First-principles data

- SiC in P63mc, polytype 4H, laterally constrained uniaxial deformation normal to (0001): DFT-r2SCAN bond distance r_Si–C (bond with the largest elongation, ε_tensile = 15%) 2.238 Å, bond distance r_Si–C (bond with the largest elongation, ε_tensile = 16.5%) 2.294 Å, bond distance r_Si–C (bond with the largest elongation, ε_tensile = 18%) 2.355 Å